First-principles data

- ordered Cs$_{0.5}$K$_{0.5}$CuC$_{2}$ [P4/mmm], +1% biaxial strain in the (001) plane: HSEsol calculated band gap 3.0 eV